Computed values

orthorhombic BaAsF(001) surface (space group No. 63), thickness t = 8.7 Å | vdW-DF (remark: doubtful) | average DOS within approximately ±0.2 eV of the Fermi level 0.294 states/eV per atom
CsCl-type CaPd (space group Pm-3m), (110) surface, 7.4 Å film | HISS (remark: doubtful) | average DOS within approximately ±0.2 eV of the Fermi level 0.363 states/eV per atom
tetragonal Pd₂Cu₂InSn(100) surface (space group No. 107), thickness t = 3.8 Å | BEEF-vdW | average DOS within approximately ±0.2 eV of the Fermi level 0.419 states/eV per atom
Mg4Au3Cu (space group R-3m), (11-20) surface, 6.8 Å film | HSE06 hybrid DFT | average DOS within approximately ±0.2 eV of the Fermi level 0.282 states/eV per atom
tetragonal Ti₂MoAu(110) surface (space group No. 123), thickness t = 4.5 Å | r²SCAN+SOC | average DOS within approximately ±0.2 eV of the Fermi level 0.852 states/eV per atom
Cr₂Pt₆B, (111)-cut slab, ~14 Å thick, indexed on the ordered crystal's axes, outermost Cr replaced by Mo | HSE06 hybrid DFT | average DOS within approximately ±0.2 eV of the Fermi level 0.296 states/eV per atom | spin polarisation near the Fermi level 63.58 % | largest atomic spin magnetic moment 3.674 μB
orthorhombic BaGa₂Si₂(110) surface (space group No. 63), thickness t = 11.9 Å | rev-vdW-DF2 (remark: doubtful) | average DOS within approximately ±0.2 eV of the Fermi level 0.307 states/eV per atom
orthorhombic Fe₅As (space group No. 65) | DFT (PBEsol) | average DOS within approximately ±0.2 eV of the Fermi level 0.855 states/eV per atom | spin polarisation near the Fermi level 12.13 % | polycrystalline shear modulus in the Voigt-Reuss-Hill approximation 81.87 GPa | polycrystalline Young's modulus (Hill) 214.9 GPa | largest atomic spin magnetic moment 2.341 μB | VRH Poisson's ratio 0.312
tetragonal NbNi₂Si₂ (space group No. 139) | DFT (PBEsol) | average DOS within approximately ±0.2 eV of the Fermi level 0.592 states/eV per atom | polycrystalline shear modulus in the Voigt-Reuss-Hill approximation 87.84 GPa | polycrystalline Young's modulus (Hill) 231.2 GPa | elastic constant C11 285.6 GPa | elastic constant C12 164.3 GPa | elastic constant C13 163.2 GPa
orthorhombic Cr₄N(010) surface (space group No. 43), thickness t = 9.2 Å | DFT (PBEsol) | average DOS within approximately ±0.2 eV of the Fermi level 1.008 states/eV per atom
V2Rh3 (space group Immm), (001) surface, 20.6 Å film | r²SCAN+SOC | average DOS within approximately ±0.2 eV of the Fermi level 1.029 states/eV per atom
triclinic La₃Ag₃In(001) surface (space group No. 2), thickness t = 14.6 Å | r2SCAN meta-GGA | average DOS within approximately ±0.2 eV of the Fermi level 0.910 states/eV per atom
tetragonal ZrMn₂B₂(100) surface (space group No. 139), thickness t = 6.7 Å | HISS | average DOS within approximately ±0.2 eV of the Fermi level 0.322 states/eV per atom | spin polarisation near the Fermi level -8.11 % | largest atomic spin magnetic moment 4.075 μB
tetragonal La₂Pd₂Te (space group No. 127) | DFT (PBEsol) | average DOS within approximately ±0.2 eV of the Fermi level 0.338 states/eV per atom
tetragonal Ti₃Ru₂Cu (space group No. 123) | DFT (PBEsol) | average DOS within approximately ±0.2 eV of the Fermi level 0.710 states/eV per atom | polycrystalline shear modulus in the Voigt-Reuss-Hill approximation 84.66 GPa | polycrystalline Young's modulus (Hill) 222.1 GPa | elastic constant C11 341.2 GPa | elastic constant C12 136.6 GPa | elastic constant C13 141.4 GPa
trigonal Pd₂NiSb₆(10-10) surface (space group No. 162), thickness t = 11.4 Å | DFT (PBEsol) | average DOS within approximately ±0.2 eV of the Fermi level 0.550 states/eV per atom
B1 ScSe(110) surface, thickness t = 3.8 Å | DFT (PBEsol) | average DOS within approximately ±0.2 eV of the Fermi level 1.039 states/eV per atom
rhombohedral IrCo₂Al₄(0001) surface (space group No. 166), thickness t = 12.9 Å | HSE06 hybrid DFT | average DOS within approximately ±0.2 eV of the Fermi level 0.483 states/eV per atom
tetragonal Au₅Cu₄(001) surface (space group No. 139), thickness t = 7.3 Å | r²SCAN+SOC (remark: doubtful) | average DOS within approximately ±0.2 eV of the Fermi level 0.261 states/eV per atom
monoclinic Ta₂Mo₃S₅Se₅ (space group No. 8), atomically thin sheet, 2 ML | HSE06+D3(BJ) | average DOS within approximately ±0.2 eV of the Fermi level 0.285 states/eV per atom
La5SiTe4 (space group I4/m), (001) surface, 12.7 Å film | r²SCAN+SOC | average DOS within approximately ±0.2 eV of the Fermi level 0.520 states/eV per atom
tetragonal BaMgCu(101) surface (space group No. 129), thickness t = 7.8 Å | vdW-DF-C09 | average DOS within approximately ±0.2 eV of the Fermi level 0.672 states/eV per atom
tetragonal ScZrN₂(110) surface (space group No. 123), thickness t = 6.8 Å | HLE17 | average DOS within approximately ±0.2 eV of the Fermi level 0.226 states/eV per atom
PdAuAg4 (space group C2/m), (100) surface, 8.5 Å film | r²SCAN+SOC | average DOS within approximately ±0.2 eV of the Fermi level 0.298 states/eV per atom